Simulation summary

HSE06 run on MoNbZr6C8 (space group C2/m), sulfur incorporated on the carbon sublattice (SC) (site 2 of 4), 1/24 substitution (remark: doubtful: it includes the strain energy of another functional's geometry) finished: ΔE_sub = -1.06 eV
r2SCAN+SOC run on Al6Zn3La2 (space group P31m), hafnium incorporated on the lanthanum sublattice (HfLa), 1/6 substitution (remark: doubtful: it includes the strain energy of another functional's geometry) finished: ΔE_sub = 2.04 eV
r²SCAN run on Au2K3RbP2 (space group Pm), barium incorporated on the potassium sublattice (BaK) (site 2 of 3), 1/12 substitution (remark: doubtful) finished: ΔE_sub = 0.00 eV
r2SCAN+rVV10 run on α-B (space group R-3m), substitutional germanium (GeB) (6-fold site), 1/48 substitution finished: ΔE_sub = 4.59 eV
PBEsol run on güggenite (Cu2MgO3), phosphorus incorporated on the magnesium sublattice (PMg), 1/8 substitution finished: ΔE_sub = 2.34 eV
HSE06 run on Zn4YMg8 (space group I4/mmm), lithium incorporated on the magnesium sublattice (LiMg) (14-fold site), 1/32 substitution (remark: doubtful) finished: ΔE_sub = -0.08 eV
r²SCAN run on Sr2Zn4AlSn3 (space group C222), Ga substituting for Zn (site 2 of 3), 1 in 12 finished: ΔE_sub = 0.17 eV
r²SCAN run on NiMnSrAs2 (space group I-4m2), chromium incorporated on the manganese sublattice (CrMn), 1/5 substitution finished: ΔE_sub = 0.30 eV
SevenNet-l3i5 (machine-learned potential) run on ordered Hf0.5Zr0.5N (space group P-6m2), lead incorporated on the hafnium sublattice (PbHf), 1/9 substitution finished: ΔE_sub = 6.94 eV
HSE06 run on Zn7PtSr2 (space group C222), nickel incorporated on the zinc sublattice (NiZn) (site 4 of 5), 1/21 substitution (remark: doubtful) finished: ΔE_sub = 0.25 eV
PBEsol run on Pt2CoW (space group I4/mmm), hafnium incorporated on the tungsten sublattice (HfW), 1/9 substitution finished: ΔE_sub = -2.55 eV
r2SCAN+D4 run on CuKSe (space group P63/mmc), arsenic incorporated on the selenium sublattice (AsSe), 1/8 substitution finished: ΔE_sub = 1.41 eV
HSE06 run on TaNi6Zn (space group P4/mmm), W substituting for Ta, 1 in 4 finished: ΔE_sub = 1.28 eV
PBEsol run on D019 Co3Mo, rhodium incorporated on the molybdenum sublattice (RhMo), 1/6 substitution finished: ΔE_sub = 1.16 eV
WC run on LiVN2 (space group I-42d), Hg substituting for Li, 1 in 8 (remark: doubtful: it includes the strain energy of another functional's geometry) finished: ΔE_sub = 3.04 eV
PBEsol run on Pd5YMgP2 (space group P4/mmm), nickel incorporated on the palladium sublattice (NiPd) (14-fold site), 1/20 substitution finished: ΔE_sub = 0.94 eV
r²SCAN run on Ga3ZnAu4La2 (space group C222), zirconium incorporated on the lanthanum sublattice (ZrLa), 1/6 substitution finished: ΔE_sub = 2.15 eV
HSE06 run on Ni5Mo (space group F-43m), rhenium incorporated on the molybdenum sublattice (ReMo), 1/4 substitution (remark: doubtful: it includes the strain energy of another functional's geometry) finished: ΔE_sub = 0.92 eV
OFR2 run on ordered Hf0.25Ti0.75N (space group I4/mmm), boron incorporated on the nitrogen sublattice (BN) (next to 1 Hf and 5 Ti), 1/16 substitution (remark: doubtful: it includes the strain energy of another functional's geometry) finished: ΔE_sub = 2.47 eV
PET-OMat-S (machine-learned potential) run on Ni2MoSi2 (space group P4/mbm), arsenic incorporated on the silicon sublattice (AsSi), 1/12 substitution finished: ΔE_sub = 1.22 eV
r2SCAN+SOC run on NbTa2Hf3C6 (space group P3m1), vanadium incorporated on the tantalum sublattice (site 1 of 2), 1/6 substitution finished: ΔE_sub = 0.79 eV
TM run on In2S2Se (space group I41md), phosphorus incorporated on the sulfur sublattice (PS), 1/16 substitution (remark: doubtful: it includes the strain energy of another functional's geometry) finished: ΔE_sub = 2.28 eV
optB88-vdW run on SnSb4Se7 (space group P21/m), In substituting for Sn, 1 in 4 (remark: doubtful: it includes the strain energy of another functional's geometry) finished: ΔE_sub = 0.49 eV
PET-OMat-S (machine-learned potential) run on AgNiTi (space group I4mm), gold incorporated on the nickel sublattice (AuNi), 1/9 substitution finished: ΔE_sub = 0.04 eV